When Au4Al3 [I4/mmm] (+3.6% [110]/[001] shear strain) is calculated with vdW-DF-cx, the DOS within ~0.2 eV of EF is 0.167 states/eV per atom.
We ran LDA (VWN) on TiPtTe4 [P-3m1] and found that its DOS within ~0.2 eV of EF is 0.465 states/eV per atom.
When CoPt5 [P-62m] is calculated with HSE03 (remark: doubtful: the run may have ended in a false, metastable or unconverged electronic or spin state), the DOS within ~0.2 eV of EF is 0.800 states/eV per atom, the spin polarization near EF is -62.51 % and the maximum atom-resolved spin moment is 2.526 μB.
When MnAsS4 [C2/m] is calculated with r²SCAN+rVV10, the DOS within ~0.2 eV of EF is 0.164 states/eV per atom, the spin polarization near EF is -10.23 % and the maximum atom-resolved spin moment is 2.802 μB.
When Rb2PdF5 [P4/mmm] (5 GPa) is calculated with DFT-HSE06, the DOS within ~0.2 eV of EF is 0.052 states/eV per atom.
When CoCu2In2 [P3m1] is calculated with DFT-r2SCAN, the DOS within ~0.2 eV of EF is 0.385 states/eV per atom and the spin polarization near EF is -29.35 %.
When TiPtCuZn [I-4m2] is calculated with DFT-PBEsol, the DOS within ~0.2 eV of EF is 0.747 states/eV per atom, the mean Fermi speed is 3.144 10⁵ m/s, the GH is 35.46 GPa, the Hill Young's modulus EH is 99.72 GPa, the direction-averaged Drude plasma frequency is 3.944 eV and the ρ0λ averaged over transport directions is 10.77 10⁻¹⁶ Ω m².
We ran TPSS on Ba3Ca [P4/mmm] (in the unit cell of Ba3Sr) (remark: doubtful: the average over energy may be far from the value at the Fermi level itself, and can even change the other way) and found that its DOS within ~0.2 eV of EF is 1.620 states/eV per atom.
We ran MS2 on BaSr2Mg [P4mm] and found that its DOS within ~0.2 eV of EF is 1.141 states/eV per atom and its mean Fermi speed is 2.569 10⁵ m/s.
We ran DFT (LDA) on Mo5Sn [Cmmm] (in the unit cell of Ta5Sn) and found that its DOS within ~0.2 eV of EF is 1.118 states/eV per atom.
We ran DFT-PBEsol on CoPtSi4 [R-3m] and found that its DOS within ~0.2 eV of EF is 0.186 states/eV per atom, its GH is 53.25 GPa, its Hill Young's modulus EH is 145.2 GPa, its C11 is 254.4 GPa, its C12 is 124.4 GPa and its C13 is 144.9 GPa.
We ran DFT-PBEsol on Fe5Co [Cmmm] (in the unit cell of Fe5Ir) and found that its DOS within ~0.2 eV of EF is 0.644 states/eV per atom, its spin polarization near EF is 20.40 % and its maximum atom-resolved spin moment is 2.592 μB.
We ran TM on In4AlAs3Sb2 [R3m] (-0.75% isotropic strain within the (0001) plane) and found that its DOS within ~0.2 eV of EF is 0.035 states/eV per atom.
We ran r²SCAN-L on KSnO3 [P4mm] and found that its DOS within ~0.2 eV of EF is 1.335 states/eV per atom.
When Mg3Cd [Pm-3m] is calculated with N12-SX, the DOS within ~0.2 eV of EF is 0.347 states/eV per atom.
We ran rMS-RPBEl on Sn3Si2 [Imm2] (+1% strain along [010], no Poisson relaxation) and found that its DOS within ~0.2 eV of EF is 0.034 states/eV per atom.
We ran rMS-RPBEl on V2CuAl [P4/mmm] and found that its DOS within ~0.2 eV of EF is 0.851 states/eV per atom and its mean Fermi speed is 3.240 10⁵ m/s.
We ran DFT-r2SCAN on MgTiCu4 [Cmmm] and found that its DOS within ~0.2 eV of EF is 0.408 states/eV per atom.
We ran HISS on CrMo3Ru2 [R-3m] (+2.4% isotropic strain within the (11-20) plane) and found that its DOS within ~0.2 eV of EF is 0.534 states/eV per atom, its strain energy is 24.37 meV atom⁻¹ and its mean in-plane stress σ∥ (positive = tensile) is 10.91 GPa.
We ran AM05 on InSnSb2 [R-3m] (remark: doubtful) and found that its DOS within ~0.2 eV of EF is 0.518 states/eV per atom.
We ran HISS on γ-TiCu (+4.5% [100]/[001] shear strain) and found that its DOS within ~0.2 eV of EF is 0.386 states/eV per atom, its mean Fermi speed is 5.078 10⁵ m/s, its strain energy is 7.222 meV atom⁻¹ and its shear component of the stress tensor is 4.009 GPa.
When BaPdAlSi2 [I4mm] is calculated with OFR2, the DOS within ~0.2 eV of EF is 0.348 states/eV per atom.
We ran DFT-r2SCAN on Nb4SnC2P [P-6m2] (in the unit cell of Nb4GaC2P) and found that its DOS within ~0.2 eV of EF is 0.395 states/eV per atom.
When MoTa2W3 [P4/mmm] is calculated with optB88-vdW, the DOS within ~0.2 eV of EF is 0.428 states/eV per atom.
When BaAl2Zn2 [I4/mmm] is calculated with DFT-r2SCAN, the DOS within ~0.2 eV of EF is 0.383 states/eV per atom, the GH is 38.30 GPa, the Hill Young's modulus EH is 92.56 GPa, the C11 is 111.7 GPa, the C12 is 8.38 GPa and the C13 is 39.04 GPa.
We ran PBEsol+SOC on WNi [P4/mmm] (in the unit cell of WIr) and found that its DOS within ~0.2 eV of EF is 1.078 states/eV per atom and its maximum atom-resolved spin moment is 0.000 μB.
When Ti3Pd5 [P4/mmm] (+3% biaxial strain in the (001) plane, other dimensions held) is calculated with DFT-HSE06, the DOS within ~0.2 eV of EF is 0.432 states/eV per atom, the strain energy is 31.12 meV atom⁻¹ and the mean in-plane stress σ∥ (positive = tensile) is 10.12 GPa.
We ran DFT (LDA) on VTl2F4 [I4/mmm] (+2.4% isotropic strain within the (001) plane) and found that its DOS within ~0.2 eV of EF is 0.414 states/eV per atom, its spin polarization near EF is 85.83 % and its maximum atom-resolved spin moment is 2.870 μB.
When Co2Fe3 [C2/m] (-1.2% isotropic strain within the (001) plane) is calculated with DFT-r2SCAN, the DOS within ~0.2 eV of EF is 0.447 states/eV per atom, the spin polarization near EF is -38.80 %, the maximum atom-resolved spin moment is 2.838 μB, the strain energy is 4.532 meV atom⁻¹ and the mean in-plane stress σ∥ (positive = tensile) is -5.245 GPa.
We ran r²SCAN+D3(BJ)-ATM+SOC on Hf3NbCN3 [P4/mmm] and found that its DOS within ~0.2 eV of EF is 0.312 states/eV per atom.
We ran BEEF-vdW on Ti3Pt4 [I4/mmm] (uniaxial strain ε = -1.6% along [100]) and found that its DOS within ~0.2 eV of EF is 0.864 states/eV per atom, its strain energy is 0.781 meV atom⁻¹ and its uniaxial stress (tension positive) is -0.823 GPa.
We ran DFT-PBEsol on half-Heusler MgPtSb [F-43m] and found that its DOS within ~0.2 eV of EF is 0.415 states/eV per atom and its mean Fermi speed is 8.022 10⁵ m/s.